Computed values

Crystal	Case	Theory	Remark	Cl 2p3/2 BE (vs. E_vac of the adsorbate-free surface, one-point calibration to experiment) [eV]
amorphous SiO2 with 4.1 OH per nm²	Cl atom (in a molecule with no bond to the surface; bonded to Si; one of 2 alike) of intact adsorbed SiMe2Cl2, coverage 0.69 per nm²	r²SCAN ΔSCF on r²SCAN+rVV10 geometries	its lab check passed, but had no case like this; one small patch, and a learned potential made the glass; the surface is metastable, as it has a lower form	205.48
clean (0001)-oriented α-Al2O3 surface	Cl atom (bonded to Al of the surface) of intact adsorbed SiH3Cl, 0.73 nm⁻² coverage	HSE06 ΔSCF on r²SCAN+rVV10 geometries	its lab check passed, but had no case like this; partly dissociated, with a bond stretched by over 18%; at best metastable, as a reacted form is lower; a bond of the surface opens	204.40